| crystal | theory | work of separation [J/m²] | shortest distance across [Å] | interface dipole [eV] |
|---|---|---|---|---|
| Pnma Sb2S3(101) on R-3m RbErS2(10-11) | r2SCAN+rVV10 | 0.56 | 2.42 | 1.85 |